Computed values

rhodium oxyhydroxide (RhO(OH)) [Pmn2₁] was studied in r²SCAN, where its calculated density equals 6.83 g/cm^3, its decomposition energy ΔE_d (compound minus competing phases) equals -49 meV/atom and its cohesive energy equals 4.39 eV/atom.
Within r2SCAN+rVV10, La₂SI [R3̄m] is found to have a calculated density of 6.13 g/cm^3, a cohesive energy of 5.10 eV/atom and a Fermi-level density of states of 0.81 per eV per atom.